Computed values

orthorhombic V3NbC4 (Cmmm) by r²SCAN+rVV10 (remark: doubtful: it includes the strain energy of another functional's geometry) -> enthalpy of formation -0.59 eV per atom